Computed values

DD-PBE0 on HSE06 geometries gives the F_O-v_O complex in monoclinic hafnia (charge 0, spin 1/2, on the O site with 4 Hf at a mean 2.20 Å and the O site with 3 Hf at a mean 2.08 Å, about C1 symmetry, nucleus: Hf with 5 O at 2.09 to 2.22 Å and 1 F at 2.21 Å, with the most spin) a net spin on the atom (in its Voronoi cell) of 0.340 electrons.
HSE gives the point defect Al_In in bixbyite indium(III) oxide (6-fold O-coordinated In site, mean distance 2.18 Å, total magnetic moment 1 μB for q = +1 and 0 μB for q = 0, metastable configuration for q = +1) (remark: the host also self-traps holes; such energies were too low in their lab check) a vertical photoionization energy (hole release from charge +1) of 1.49 eV.
r²SCAN predicts that W on Si's site in 4H-SiC (P63mc) (4H polytype, quasi-cubic (k) Si site, charge +2) has an on-site force constant of W (softest direction) of 34.7 eV/Å², an on-site force constant of W (intermediate direction) of 40.9 eV/Å² and an on-site force constant of W (stiffest direction) of 40.9 eV/Å².
transition-state theory with Eckart tunneling on r²SCAN-D4//ωB97X-D3(BJ) gives the gas-phase abstraction Hf(N(CH3)2)4 + H → Hf(CH3NCH2)(N(CH3)2)3 + H2 (remark: not checked against measurements) a log10 of the rate constant in cm³ molecule⁻¹ s⁻¹ (100 °C, high-pressure limit) of -8.7, a log10 of the rate constant in cm³ molecule⁻¹ s⁻¹ (200 °C, high-pressure limit) of -8.8, a log10 of the rate constant in cm³ molecule⁻¹ s⁻¹ (300 °C, high-pressure limit) of -8.9 and a log10 of the rate constant in cm³ molecule⁻¹ s⁻¹ (400 °C, high-pressure limit) of -9.0.
transition-state theory on rev-vdW-DF2//r²SCAN+rVV10 gives the reaction O-H* + AlMe2Cl → O-AlMeCl* + CH4 (first ligand exchange) on hydroxyl-terminated hexagonal La2O3(0001) with a surface OH density of 10.0 nm⁻² (slab model with a 1.20 nm² lateral cell) (remark: r2SCAN+rVV10 missed its lab check on barriers; a higher saddle may lie on the way; a lower path may exist) a log10 of the rate constant of crossing the barrier in s⁻¹ (from the adsorbed state, 100 °C) of 0.7, a log10 of the rate constant of crossing the barrier in s⁻¹ (from the adsorbed state, 200 °C) of 3.1, a log10 of the rate constant of crossing the barrier in s⁻¹ (from the adsorbed state, 300 °C) of 4.7 and a log10 of the rate constant of crossing the barrier in s⁻¹ (from the adsorbed state, 400 °C) of 5.8.
r²SCAN+rVV10//rev-vdW-DF2 gives a (111) slab of CoSi2 (cobalt disilicide) (Fm-3m) (outer planes as cut: Si/Co/Si/Si at depths of 0.0/0.8/1.5/3.1 Å) (remark: not checked against measurements) a work function of 5.26 eV. When CoSi2 (Fm-3m) is measured, the work function is 4.4 eV (approximate mid-value of reported values).
r²SCAN+rVV10 gives the reaction O-[C3H9Si]* + MoCl5 → O-MoCl4* + [C3H9Si]Cl at a full inhibitor layer of (dimethylamino)trimethylsilane (bound by SiMe3(NMe2) + H* → SiC3H9* + C2H7N; 2.8 per nm²) on amorphous SiO2 with 4.1 OH/nm² (1.45 nm² of surface per supercell) (remark: one patch of a glass that a learned potential made; the slab has a lower form) a reacting Si-Cl distance at the transition state of 3.61 Å, a reacting Mo-O distance at the transition state of 1.97 Å, a reacting Si-O distance at the transition state of 2.84 Å and a reacting Mo-Cl distance at the transition state of 2.33 Å.
ωB97X-D3(BJ) predicts that an intermediate of the gas-phase protolysis Pt(CH3)3Cp + HCl → Pt(CH3)2CpCl + CH4 (singlet, whose only reacting bonds are the old Pt-C and the new H-C) has a Pt-C distance (bond that the reaction breaks) of 2.45 Å, a Pt-C Mayer bond order (bond that the reaction breaks) of 0.39, a H-Cl distance (bond that the reaction breaks) of 2.23 Å, a H-Cl Mayer bond order (bond that the reaction breaks) of 0.19, a Pt-Cl distance (bond that the reaction forms) of 3.34 Å and a Pt-Cl Mayer bond order (bond that the reaction forms) of 0.20.
r²SCAN+rVV10//rev-vdW-DF2 predicts that Cu(CF3C(O)CC(CF3)O)(ads) on Cu(111) (remark: the same calculation in rev-vdW-DF2 missed its lab check) has a formation energy (against Cu(s), H2O(g), CH4(g), HF(g) and H2(g)) of 11.01 eV.
LAK on r²SCAN geometries predicts that an In atom (neighbours O at 2.11, 2.12, 2.17, 2.19 and 2.30 Å; nearest metal In at 3.17 Å; 7.27 Å from the defect) at an O vacancy holding one H (charge 0; as H on metal; the missing O was bonded to 2 In and 2 Zn; nearest metals In at 2.0 Å, Zn at 2.1 Å, In at 2.2 Å, Zn at 2.3 Å and Zn at 3.0 Å) in amorphous In-Zn-O with In:Zn = 1:1 (remark: not checked against measurements; a learned potential made the glass; it may ionize in a larger cell; the isotropic part lacks core polarization; this form is never the stable one in HSE06) has an isotropic ¹¹⁵In hyperfine coupling of 101 MHz, a principal ¹¹⁵In hyperfine value (smallest in size) of 98.0 MHz, a principal ¹¹⁵In hyperfine value (middle in size) of 98.0 MHz and a principal ¹¹⁵In hyperfine value (largest in size) of 107 MHz.
optB88-vdW//rev-vdW-DF2 gives CH2CH(CH2)O* dissociation to CH2CH(CH)O* + H* at the (211) surface of rhodium (remark: the same calculation in rev-vdW-DF2 missed its lab check) an activation barrier from the adsorbed reactant of 0.40 eV.
r²SCAN+rVV10 gives perovskite BaTiO3 ((111) film at -2% biaxial strain, space group R3m) (remark: not checked against measurements) a mean bond length of Ba of 2.799 Å, a shortest bond of Ba of 2.774 Å, an effective coordination number of Ba of 11.9, a largest displacement of Ba from its ideal site of 0.08 Å, a mean bond length of Ti of 1.954 Å and a shortest bond of Ti of 1.886 Å.
r²SCAN+rVV10 gives Pca2₁ Hf0.5Zr0.5O2 with 6.25% Lu on cation sites, compensated by vacancies on 1.56% of O sites (single-domain (111) epitaxial film at 0% in-plane biaxial strain, single Hf15Zr15Lu2O63 SQS, 1 ∥ long axis, 3 ∥ polarization defined relative to the fluorite phase) (remark: not checked against measurements) an elastic constant C11 of 379 GPa, an elastic constant C22 of 391 GPa, an elastic constant C33 of 387 GPa, an elastic constant C23 of 130 GPa, an elastic constant C13 of 117 GPa and an elastic constant C12 of 152 GPa.
HSE06 on r²SCAN geometries gives an In atom (bonded to 6 O; 3.44 Å from the defect) at interstitial H (charge -1; as a hydroxyl; nearest metals Zn at 2.4 Å, Zn at 2.6 Å, In at 2.7 Å, In at 2.7 Å and Zn at 2.8 Å) in amorphous In-Ga-Zn oxide (In:Ga:Zn = 2:1:3) (remark: such values missed their lab check, which had only other elements; a learned potential made the glass; it may ionize in a larger cell; metals trap two of the electrons, and in HSE06 such forms are almost never as stable as charge +1; includes a lasting rearrangement of the glass) a quadrupole coupling C_Q of ¹¹⁵In of 144 MHz.
HSE06 (relaxed in HSE06) predicts that Cl on O's site in amorphous In-Ga oxide (In:Ga = 3:1) (at an O site originally bonded to Ga at 1.84 Å, Ga at 1.88 Å, In at 2.18 Å) (remark: a learned potential made the glass; not checked against measurements; one site in one model) has a reaction energy of filling the O vacancy (negative if favourable) (from ½Cl2, charge 0 when empty and +1 when filled, Fermi level at the conduction band minimum) of -1.71 eV and a reaction energy of filling the O vacancy (negative if favourable) (from ½Cl2, charge +2 when empty and +1 when filled, Fermi level at the conduction band minimum) of -1.52 eV.
r²SCAN predicts that Ge on Mo's site next to a vacancy of Mo in Mo (Im-3m) (in the lowest form on its migration path) (remark: the same calculation in PBEsol missed its lab check) has a relaxation volume of -7.1 Å³.
optB88-vdW//rev-vdW-DF2 gives the (20-21) surface of VSi2 (P6222) (outer planes as cut: VSi2/Si/VSi/VSi2 at depths of 0.0/0.6/0.7/1.3 Å) (remark: not checked against measurements) a work function of 4.35 eV. Measurements on VSi2 (P6222) find a work function of 3.2 eV (298 K).
r²SCAN ΔSCF on r²SCAN+rVV10 geometries gives a C atom (bonded to 3 H and C; 3.4 Å above the adsorbate-free surface's top heavy atom) of intact adsorbed AlEt3 on bare, unpassivated (001) surface of the C54 polymorph of TiSi2 (0.64 nm⁻² coverage) (remark: not checked against measurements; the thin slab distorts; the surface is metastable, as it has a lower form) a core-level C 1s binding-energy shift (relative to C bonded to 3 H and C in gaseous AlEt3, after adding the adsorbate-free surface's work function) of -1.51 eV, an initial-state part of the C 1s shift (relative to C bonded to 3 H and C in gaseous AlEt3, after adding the adsorbate-free surface's work function) of 0.45 eV and a final-state (screening) part of the C 1s shift (relative to C bonded to 3 H and C in gaseous AlEt3, after adding the adsorbate-free surface's work function) of -1.96 eV.
r²SCAN ΔSCF predicts that an In atom (with a share of the trapped electrons; neighbours O at 2.17, 2.24, 2.24 and 2.30 Å; nearest metal Zn at 2.71 Å; 3.9 Å from the defect) at interstitial H (charge -1; as a hydroxyl; nearest metals In at 2.6 Å, Zn at 2.7 Å, In at 2.7 Å, In at 2.7 Å and In at 2.8 Å) in amorphous In-Ga-Zn oxide (In:Ga:Zn = 2:1:2) (remark: not checked against measurements; a learned potential made the glass; it may ionize in a larger cell; metals trap two of the electrons, and in HSE06 such forms are almost never as stable as charge +1; includes a lasting rearrangement of the glass; without the cell's charged background, about 0.2 eV higher per unit of positive charge) has a core-level In 3d binding-energy shift (relative to its element's mean in the defect-free film) of -0.85 eV.
r²SCAN+rVV10 gives the anatase phase of TiO2 (+1% biaxially strained (100) film, Imma structure) (remark: not checked against measurements) a mean bond length of Ti of 1.950 Å, a shortest bond of Ti of 1.921 Å, an effective coordination number of Ti of 6, a largest displacement of Ti from its ideal site of 0.02 Å and a largest displacement of O from its ideal site of 0.01 Å.
transition-state theory on ωB97M-V//r²SCAN+rVV10 predicts that the reaction [C6H5N]H* + Ru(EtCp)2 → [C6H5N]Ru(EtCp)* + EtCpH (Ru(EtCp)2 = bis(ethylcyclopentadienyl)ruthenium) at a full inhibitor layer of aniline (bound by aniline + OH* → C6H6N* + H2O; 4.5 per nm²), less one molecule per cell, on amorphous Al2O3 with 7.2 OH/nm² (1.11 nm² surface unit cell, gas-phase pressure of 10 Pa) (remark: not checked against measurements; a higher saddle may lie on the way; one patch of a glass that a learned potential made; the slab has a lower form; with estimated vibrations) has a log10 of the reverse rate constant in s⁻¹ (250 °C) of 3.4 and a log10 of the reaction probability per collision (250 °C) of -38.1.
scalar-relativistic r²SCAN predicts that a two-atom system of uncharged Sr and Xe in free space (lowest-energy state found, separate α and β spatial orbitals) has an expectation value of S² (0.35 Å apart) of 6.01, an expectation value of S² (0.4 Å apart) of 2.01, an expectation value of S² (0.45 Å apart) of 0.00, an expectation value of S² (0.5 Å apart) of 6.01, an expectation value of S² (0.6 Å apart) of 0.00 and an expectation value of S² (0.7 Å apart) of 0.00.
r²SCAN gives interstitially incorporated Sr in amorphous Al2O3 (charge state +2, averaged over cells) (remark: a learned potential made the glass) a Bader charge of Sr (at the transition state of migration) of 1.57 e, a net spin moment (at the transition state of migration) of 0 μB, a distance from Sr to its nearest atom (at the transition state of migration) of 2.22 Å and a strain energy of the glass (at the transition state of migration) of 4.67 eV.
rev-vdW-DF2 on r²SCAN+rVV10 geometries predicts that the reaction Ge-S + HF → Ge-F + H-S of one molecule with one Ge-S bond in non-crystalline GeS2 (scission of a representative 2.26 Å bond, with 4 S around the attacked germanium and 2 Ge subtending 82° at the leaving sulfur) (remark: the same calculation in r2SCAN+rVV10 missed its lab check on reaction energies; a learned potential made the glass) has a reaction energy (from the free gas and the empty glass, negative if favourable) of -0.06 eV.
LAK ΔSCF on r²SCAN geometries predicts that the O atom (of those within 4 Å) whose 1s level changes most at an O vacancy holding one H (charge -1; with two electrons trapped on metals) in InGaZnO4 (amorphous, low density, 5.24 g/cm³) (remark: not checked against measurements; a learned potential made the glass; without the cell's charged background, about 0.2 eV higher per unit of positive charge; some sites may ionize in a larger cell; some sites include a lasting rearrangement of the glass; most sites are probably less stable than at charge +1) has a core-level O 1s binding-energy shift (relative to its element's mean in the defect-free film, mean over 24 sites) of -0.27 eV, a core-level O 1s binding-energy shift (relative to its element's mean in the defect-free film, lowest of 24 sites) of -1.03 eV, a core-level O 1s binding-energy shift (relative to its element's mean in the defect-free film, highest of 24 sites) of 0.48 eV, a core-level O 1s binding-energy shift (relative to its element's mean in the defect-free film, mean over the 3 sites where it's bonded to 2 Ga and 1 Zn) of -0.27 eV, a core-level O 1s binding-energy shift (relative to its element's mean in the defect-free film, mean over the 3 sites where it's bonded to 2 In and 1 Ga) of -0.21 eV and a core-level O 1s binding-energy shift (relative to its element's mean in the defect-free film, mean over the 3 sites where it's bonded to 1 In and 2 Ga) of -0.26 eV.
transition-state theory with Eckart tunneling on PW6B95-D3(BJ)//ωB97X-D3(BJ) gives the gas-phase protolysis Pt(MeCp)(CH3)3 + N2H4 → Pt(NH2NH)(CH3)3 + MeCpH (MeCpH: 1-methylcyclopentadiene) (remark: the same calculation in ωB97M-V missed its lab check on rates) a log10 of the rate constant in cm³ molecule⁻¹ s⁻¹ (100 °C, high-pressure limit) of -31.5, a log10 of the rate constant in cm³ molecule⁻¹ s⁻¹ (200 °C, high-pressure limit) of -28.0, a log10 of the rate constant in cm³ molecule⁻¹ s⁻¹ (300 °C, high-pressure limit) of -25.7 and a log10 of the rate constant in cm³ molecule⁻¹ s⁻¹ (400 °C, high-pressure limit) of -24.1.
ωB97M-V//ωB97X-D3(BJ) predicts that anion dissociation (InCl3(CO)⁻ → InCl2(CO)⁻ + Cl, gas phase) (remark: not checked against measurements; the ion is at best metastable) has a dissociation energy at 0 K of 2.59 eV.
r²SCAN with semicore states predicts that an O atom (bonded to 3 In and 1 Ga at 1.89 to 2.23 Å) in a-InGaZnO (In:Ga:Zn = 4:1:1) (sample 3, generated by quenching, no defect introduced) (remark: such values missed their lab check; a learned potential made the glass) has a quadrupole coupling C_Q of ¹⁷O of -1.93 MHz.
r²SCAN on HSE06 geometries gives In on Si's site next to interstitial C in diamond cubic Si (Fd-3m) (charge 0, spin 1/2, about Cs symmetry, nucleus: Si with 4 Si at 2.33 to 2.36 Å, 3.16 Å from the atom with the most spin, mean of 2 alike) (remark: sensitive to the k-mesh) a net spin on the atom (in its Voronoi cell) of 0.036 electrons.
r²SCAN on r²SCAN+rVV10 geometries predicts that an O atom (bonded to C and Si; one of 2 alike) of intact adsorbed Si(OEt)4 on bare Ir(111) surface (0.98 nm⁻² coverage) has a Bader charge of O (ground state) of -1.39 e, a Bader charge of O (with the core hole, counting its charge) of -0.79 e, an adsorbate's gain of Bader electrons with the core hole (which overstates the charge transfer) of 0.36 and a range of the initial-state O 1s shifts over the like atoms (highest less lowest) of 0.13 eV.
r²SCAN predicts that an In atom (bonded to 4 O; to 5 O without the defect; 2.49 Å from the defect) at an O vacancy holding one H (charge +1; as H on metal; the missing O was bonded to 1 In, 1 Ga and 1 Zn; nearest metals Ga at 1.8 Å, Zn at 2.0 Å, In at 2.5 Å, Zn at 3.3 Å and In at 3.8 Å) in a-InGaZnO (In:Ga:Zn = 5:1:6) (remark: not checked against measurements; a learned potential made the glass; without the cell's charged background, about 0.2 eV higher per unit of positive charge; with the core hole its sign may differ) has an initial-state In 1s binding-energy shift (relative to its element's mean in the defect-free film) of -0.12 eV and an initial-state In 1s binding-energy shift (relative to the same atom without the defect) of 0.15 eV.
PBE0-D3(BJ)//ωB97X-D3(BJ) predicts that gaseous SiH2(NMe3) (name: dihydrido(trimethylamine)silicon) (remark: not checked against measurements) has a vertical ionization energy of 7.07 eV and an adiabatic ionization energy of 6.46 eV.